r2SCAN+rVV10 with HSE06 band edges run on Pm-3n Nb3Ge(111)/Fm-3m Xe(111) contact (remark: this method failed a lab check: a barrier's change between two metals on one substrate) finished: electron injection barrier = 1.31 eV, hole injection barrier = 5.66 eV
r2SCAN+rVV10 with HSE06 band edges run on P42/mnm TaO2(100) on Fm-3m HfO2(110), fit 3 (remark: this method failed a lab check: a barrier's change between two metals on one substrate) finished: electron injection barrier = 0.567 eV, hole injection barrier = 4.87 eV
r2SCAN+rVV10 with HSE06 band edges run on P6/mmm MgB2(10-11)/R3m RbIO3(11-20) contact (remark: this method failed a lab check: a barrier's change between two metals on one substrate) finished: electron injection barrier = 2.08 eV, hole injection barrier = 1.51 eV
r2SCAN+rVV10 with HSE06 band edges run on Pm-3m TmMg(100)/R-3m SrCN2(01-12) contact (remark: this method failed a lab check: a barrier's change between two metals on one substrate; 4f levels left out) finished: electron injection barrier = 0.689 eV, hole injection barrier = 3.72 eV